Calculated properties

HSE06-D3(BJ)//r2SCAN+rVV10 predicts that the etch step (*Ge)2(*GeCl)SiCl + H(g) → (*Ge)2SiHCl + *GeCl• (H• breaking the Si-Ge dimer bond, from the Si side) on Si0.5Ge0.5(100)-(2×1):Cl (one Cl per dimer atom) (Si site with starting neighbours Cl 2.04 Å, Ge 2.38 Å, Ge 2.39 Å, Ge 2.46 Å, the 2.46 Å bond being cleaved, cell area 1.22 nm²) (remark: its k-points omit Γ, so the gap may be too wide; one random arrangement of the alloy) has a calculated E_gap (thin slab, incl. surface states, before reaction) of 1.89 eV, an energy of the highest occupied state of the initial slab, referenced to vacuum of -6.59 eV, a position of the slab's lowest empty level prior to reaction, with the vacuum level set to zero of -4.69 eV and a calculated gap between the highest occupied and lowest unoccupied levels of the thin slab with adsorbed products, including surface states of 1.35 eV. r2SCAN predicts that a Ga atom (bonded to 5 O; 3.36 Å from the defect) at interstitial H (charge +1; as a hydroxyl; nearest metals Zn at 2.5 Å, Ga at 2.6 Å, In at 2.6 Å, Ga at 2.8 Å and Ga at 2.8 Å) in amorphous In-Ga-Zn oxide (In:Ga:Zn = 1:4:1) (remark: not checked against measurements; a learned potential made the glass; includes a lasting rearrangement of the glass; without the cell's charged background, about 0.2 eV higher per unit of positive charge; with the core hole its sign may differ) has a Ga 1s XPS binding energy shift (initial-state approximation) referenced to the mean of all Ga sites in the defect-free film of 0.07 eV and an initial-state contribution to the Ga 1s binding energy shift, referenced to the same atom with no defect present of 0.11 eV. HSE06-D3(BJ)//r2SCAN+rVV10 predicts that the reaction Zr* + 4 F* + 2 HI(g) → Zr vacancy + ZrF2I2(g) + 2 HF(g) at a top Zr atom (originally bonded to 6 F) on (-111) surface of β-ZrF4 (lateral cell area of 1.80 nm²) (remark: r2SCAN+rVV10 missed its lab check on which materials etch) has an energy change of the overall reaction per etched atom of 2.86 eV. r2SCAN+rVV10 gives zinc blende Al0.75Sc0.25N co-doped with 8.33% Mg and 8.33% Zr on the cation sites (zero stress, one Al28Sc12Zr4Mg4N48 special quasirandom structure (SQS)) an average Bader charge of Al of 2.48 e, an average Bader charge of Sc of 1.86 e, an average Bader charge of Mg of 1.69 e, an average Bader charge of Zr of 2.25 e and an average Bader charge of N of -2.24 e. PBEsol predicts that an ordered substitutional alloy with La occupying 1/16 of the Mo sites in Mo in Im-3m (Mo15La cell in Pm-3m, no net charge) has a mean lattice parameter ⟨a⟩ (host-cell basis) of 3.162 Å. ωB97M-V/SMD//B3LYP-D4 gives the second transition state in the aqueous cleavage of the Si-O bond of Si(OH)2F-OSiH3 (a cluster model of SiO2) by OH⁻ (6 further explicit waters, etchant at 1 mol/L, associative path; at this point: H transfer) a WBI(Si–O_leaving) of 0.67, an IAO net charge q(Si) of the central atom of 1.89 e and a net atomic charge of the leaving O from IAO population analysis of -1.03 e. HSE06 (partly with r2SCAN force constants) + T-matrix and Boltzmann transport gives As_N in InN (charge state 0, defect concentration 1×10²⁰ cm⁻³, orientational average) (remark: the same calculation in r2SCAN missed its lab check) a lattice thermal conductivity at 300 K with defect scattering from the mass difference only of 107 W m⁻¹ K⁻¹ and a phonon thermal conductivity at 300 K with defect-induced force-constant changes but no mass difference of 71.2 W m⁻¹ K⁻¹. PBEsol predicts that layered hexagonal Zn0.67Mg0.33O (layers constrained to be planar) doped with 8.33% Li on the cation sublattice and charge-compensated by 4.17% vacancies on the O sublattice (zero stress, one Zn28Mg16Li4O46 special quasirandom structure (SQS)) (remark: not checked against measurements) has an a-axis lattice constant of 3.457 Å and a cell length c of 4.331 Å.